{"compound": "ruthenium (Ru)", "space_group": "P63/mmc, hexagonal", "system": "Mo_Ru-H_i pair, supercell size: 96 sites", "method": "r²SCAN", "remark": "not checked against measurements", "binding energy of the lowest-energy configuration found (positive = attractive) [eV]": 0.046}
{"compound": "molybdenum (Mo)", "space_group": "Im-3m, cubic", "system": "W_Mo-H_i pair, 108-site supercell, pair distance 5.30 Å, no shared host neighbors, H coordinated to 4 Mo", "method": "r²SCAN", "remark": "not checked against measurements", "binding energy (positive for attraction) [eV]": 0.002}